Computed values

We ran PBE+D3(BJ) on a neutral Se-on-Te antisite (site 2 of 3) in trigonal V2SeTe3 (P3m1) (relative to the pure elements, supercell of 24 atoms) and found that its defect formation energy is -0.64 eV.
When the (0001) surface plane of double hexagonal close-packed lanthanum (slab thickness = 6.1 Å) is calculated with PBE, the E_surf is 0.67 J/m².
When the (100) surface plane of orthorhombic In3PAsSb (Imm2) (slab thickness = 4.3 Å) is calculated with HSE06, the conduction band minimum below the vacuum level is 3.34 eV.
We ran HSEsol on the (010) surface plane of monoclinic NaAgH2F4 (C2/m) (slab thickness = 8.8 Å) and found that its theoretical minimum direct band gap is 4.678 eV.
When a sheet of SnO (Pmn21) (1 layer) is calculated with r2SCAN+D3(BJ), the ionization potential is 5.69 eV. In the lab, SnO (P4/nmm) shows an ionisation energy of 4.65 eV (film, p-type, measured in air, photoelectron spectroscopy in air).
When a 2D sheet of Janus SnSSe (2 monolayers) is calculated with HSE06@PBE (remark: doubtful), the conduction band minimum below the vacuum level is 4.87 eV.
When cubic MgZn3Te4 (P-43m) is calculated with PBE+D3, the average volume per atom is 30.3 Å³/atom.
We ran PBEsol on the (010) surface plane of orthorhombic PdNiSi2 (Pmc21) (slab thickness = 5.8 Å) and found that its work function Φ is 4.35 eV.
We ran PBE on anti-Ruddlesden-Popper Ca4P2O and found that its average volume per atom is 21.9 Å³/atom.
We ran PBE on a neutral Cs-on-K antisite in rhombohedral CsKBr2 (R-3m) (relative to the pure elements, supercell of 28 atoms) and found that its defect formation energy is -0.03 eV.
When Cr4FeRu3N2 (I4/mmm) is calculated with PBE (remark: doubtful: it includes the strain energy of another functional's geometry), the ΔHf is -0.09 eV/atom.
When S (P3221) is calculated with PBE+D3(BJ), the density is 2.234 g/cm3, the avg. NN distance rNN is 2.085 angstrom and the avg. distance from S to its 2 NNs is 2.085 angstrom. In experiments on S (octahedral (orthorhombic), Fddd), the density is 2.07 g/cm³ (273 K).
When the (110) surface plane of chalcopyrite silver gallium sulfide (slab thickness = 18.0 Å) is calculated with r2SCAN, the avg. NN distance rNN is 2.326 angstrom, the film thickness (nucleus to nucleus) is 17.33 angstrom and the shortest interatomic distance is 2.160 angstrom.
We ran PBEsol on hexagonal W3Pd3SiGe2 (P-6) and found that its ΔHf is -0.06 eV/atom.
When the (010) surface of Ag2PdO2 (Immm) (9.1 Å film) is calculated with PBE, the work function Φ is 5.10 eV.
When the (100) surface of CeNi2As2 (I4/mmm) (8.0 Å film) is calculated with PBEsol, the total magnetic moment per atom is 0.13 μB/atom.